At the r2SCAN level, orthorhombic TmAsS [Pnma, orthorhombic] shows a colour CIELAB (L*) of 74, a colour CIELAB (a*) of 0.00, a colour CIELAB (b*) of 13 and a colour CIELAB (C*) of 13. At the r2SCAN level, tetragonal Pd3Ga [P4/mbm, tetragonal] shows a unscreened plasma energy of free electrons of 4.54 eV, a least unscreened plasma energy over polarisations of 4.45 eV, a plasmonic quality −ε1/ε2 at 633 nm of 0.22, a sunlight absorbed by an opaque piece of 39 %, a daylight through a 10 nm film of 23 % and a width of hyperbolic range of 0.00 eV. At the r2SCAN level, TiCuSn [P63mc] shows a plasma frequency of 1.76 eV, a rms Fermi velocity of 2.31 ×10⁵ m/s, a resistivity times mean free path of 39.7 ×10⁻¹⁶ Ω m², a lowest plasma frequency of 1.23 eV, a highest plasma frequency of 2.50 eV and a resistivity times mean free path along best axis of 20.8 ×10⁻¹⁶ Ω m². At the r2SCAN level, monoclinic Ba8Sr2Ga [C2/m, monoclinic] shows a density of 3.50 g/cm³. According to r2SCAN, Ti3Ir4In [P4/mmm] has a resistivity times mean free path along worst axis of 24.8 ×10⁻¹⁶ Ω m². At the r2SCAN level, tetragonal HfZr3Au2 [P4mm, tetragonal] shows an electrons per atom (filled shells, Hf 5d) of 3.0, a band centre from the Fermi level (filled shells, Hf 5d) of -2.04 eV, an electrons per atom (filled shells, Zr 4d) of 3.1, a band centre from the Fermi level (filled shells, Zr 4d) of -1.73 eV, an electrons per atom (filled shells, Au 5d) of 9.5 and a band centre from the Fermi level (filled shells, Au 5d) of -5.35 eV. At the r2SCAN level, tetragonal La2HfIn9 [P4/mmm, tetragonal] shows a mean Bader basin volume (La) of 23.4 Å³, a mean Bader basin volume (Hf) of 19.4 Å³ and a mean Bader basin volume (In) of 26.5 Å³. According to r2SCAN, tetragonal Y2Ni3PtGa4 [P-4m2, tetragonal] has a nearest neighbours (Ni–Ga) of 2.33 Å, a nearest neighbours (Pt–Ga) of 2.47 Å and a nearest neighbours (Y–Ni) of 3.04 Å.